First-principles data

| compound | space group | method | remark | result |
|---|---|---|---|---|
| orthorhombic CsAuO2 | Cmcm, orthorhombic | HSE06 | - | atomic volume 24.9 Å³ per atom |
| rhombohedral Eu6TeO12 | R-3, rhombohedral | r2SCAN | - | maximum local magnetic moment 5.95 Bohr magnetons; saturation magnetization 1.54 T |
| monoclinic Li9Sm2Tl5 | C2, monoclinic | r2SCAN | - | formation energy per atom -0.29 eV/atom |
| monoclinic Rb2CaPbO4 | C2/m, monoclinic | r2SCAN | - | relative mass loss Δm/m_0 for the first O2 release step 2.2 % |
| triclinic TiCCl4F4 | P-1, triclinic | r²SCAN+rVV10 | - | lattice energy 138.2 kJ mol⁻¹ |
| orthorhombic CsPdVF6 | Imma, orthorhombic | r²SCAN+U | - | ρ_calc 4.47 g/cc |
| orthorhombic MoI2Cl | Cmcm, orthorhombic | r²SCAN linear response | - | magnon band width W_mag (linear-response method) 125 meV; paramagnetic Curie temperature θ_p from linear-response theory -276 K; magnon velocity v_m calculated by the linear-response method 59.6 km/s |
| hexagonal MnNiSi | P-62m, hexagonal | r²SCAN+rVV10 | - | atomic volume 12.0 Å³ per atom |
| rhombohedral Mo4CrB14 | R-3m, rhombohedral | PBE | - | ρ_calc 6.12 g/cc; decomposition energy ΔE_d (compound minus competing phases) 58 meV per atom; cohesive energy 6.46 eV/atom; total density of states (TDOS) at E_F 0.34 per eV per atom |
| Rb2HgPdCl6 | I4/mmm | HSEsol | - | computed direct gap E_g^dir 2.73 eV; ρ_calc 4.02 g/cc; decomposition energy ΔE_d (compound minus competing phases) 34 meV per atom |
| trigonal NaCaLaSb2 | P3m1, trigonal | HSE06 | - | computed energy gap 1.34 eV |
| CoGeF8 | P-43m | r²SCAN+U | the magnetic order is undecided | maximum local magnetic moment 3.18 Bohr magnetons; saturation magnetization 0.37 T; energy gain of the FM state over the most stable alternative spin configuration 0.0 meV per magnetic atom |